DFT-PBEsol run on Rb2MgClBr3 (space group Immm, #71), (100) facet, 5.0 Å film finished: computed smallest valence-to-conduction band gap at the same k-point = 4.144 eV
vdW-DF3-opt1 run on ordered In0.5Ga0.5S (space group P2_1/m, #11), (010) facet, 7.3 Å film finished: computed smallest valence-to-conduction band gap at the same k-point = 1.860 eV
HISS+SOC run on RbIF (space group I4/mmm, #139) finished: computed smallest valence-to-conduction band gap at the same k-point = 2.708 eV
hybrid DFT (HSE06) run on CdGaAsS (space group R3m), (11-20) surface, 12.1 Å film finished: computed smallest valence-to-conduction band gap at the same k-point = 2.040 eV
HISS run on Hg2ZnO3 (space group Cmc2_1, #36), (100) facet, 10.5 Å film finished: computed smallest valence-to-conduction band gap at the same k-point = 1.971 eV
HISS run on InTaO3 (space group C2/m, #12), (010) facet, 8.3 Å film finished: computed smallest valence-to-conduction band gap at the same k-point = 2.672 eV
PBEsol+D3 run on K4AgCl5 (space group I4, #79), (100) facet, 4.8 Å film finished: computed smallest valence-to-conduction band gap at the same k-point = 3.595 eV
HSE03 run on Na2Tl3Br5 (space group C2/m) finished: computed smallest valence-to-conduction band gap at the same k-point = 3.509 eV, hole effective mass mh* harmonically averaged over directions = 1.107 m_e
SOGGA run on HfSnPtSe6 (space group R3, #146), two-dimensional crystal, 1 layer finished: computed smallest valence-to-conduction band gap at the same k-point = 1.267 eV
DFT (r2SCAN) run on Ba5SnS6 (space group C2/m, #12), (010) facet, 19.9 Å film finished: computed smallest valence-to-conduction band gap at the same k-point = 2.264 eV
HSE12 run on Ti2Pt3Se10 (space group C2/m, #12), two-dimensional crystal, 2 layers finished: computed smallest valence-to-conduction band gap at the same k-point = 0.971 eV
DFT-PBEsol run on CdSn5Se6 (space group C2/m, #12), (010) facet, 18.8 Å film (remark: doubtful: the gap is so narrow that the bands may be crossed or inverted) finished: computed smallest valence-to-conduction band gap at the same k-point = 0.045 eV
DFT-PBEsol run on Cs2CuAuCl6 (space group I4/mmm, #139) finished: computed smallest valence-to-conduction band gap at the same k-point = 0.507 eV
hybrid DFT (HSE06) run on K4ThO4 (space group C2/m, #12) finished: computed smallest valence-to-conduction band gap at the same k-point = 2.681 eV
DFT-PBEsol run on BaSn2Te3 (space group C2/c, #15), (001) facet, 8.7 Å film finished: computed smallest valence-to-conduction band gap at the same k-point = 0.996 eV
DFT-PBEsol run on BeZnS2 (space group I-42d, #122) finished: computed smallest valence-to-conduction band gap at the same k-point = 2.975 eV
HSE12s run on BeZnTe2 (space group P3m1, #156), (11-20) facet, 10.3 Å film finished: computed smallest valence-to-conduction band gap at the same k-point = 3.110 eV
hybrid DFT (HSE06) run on Ag2HgGeSe2Te2 (space group Fmm2, #42), (110) facet, 15.3 Å film finished: computed smallest valence-to-conduction band gap at the same k-point = 1.391 eV
HSE06+D3 run on KSnFI2 (space group P21/m) finished: computed smallest valence-to-conduction band gap at the same k-point = 3.353 eV
HISS+SOC run on Ca2CdSb2 (space group Pnma, #62), (010) facet, 4.6 Å film finished: computed smallest valence-to-conduction band gap at the same k-point = 1.458 eV
hybrid DFT (HSE06) run on ordered In0.6Ga0.4P0.2Sb0.8 (space group Imm2, #44) (remark: doubtful) finished: computed smallest valence-to-conduction band gap at the same k-point = 0.241 eV
hybrid DFT (HSE06) run on AcOH (space group R-3m, #166), (10-10) facet, 3.6 Å film finished: computed smallest valence-to-conduction band gap at the same k-point = 3.939 eV
HSE03+SOC run on RbSr2TaO5 (space group Immm, #71), (010) facet, 12.5 Å film finished: computed smallest valence-to-conduction band gap at the same k-point = 2.860 eV
hybrid DFT (HSE06) run on AgCuO2 (space group P2_1/c, #14) finished: computed smallest valence-to-conduction band gap at the same k-point = 1.381 eV